First-principles data

At the PBE0-D3(BJ) level, gaseous CoO shows a center-to-ligand Co-O distance of 1.60 angstrom, an intrinsic atomic orbital (IAO) charge on the central Co of 0.75 e and a partial atomic charge of the central Co by Bader partitioning of 0.75 e. According to ωB97X-D3(BJ), gaseous CoOBr⁺ (quartet, rearranged, cation of: bromooxocobalt) has a Co–O distance of 1.774 angstrom, a Co–Br distance of 2.458 angstrom and a Br-Co-O bond angle of 47 °.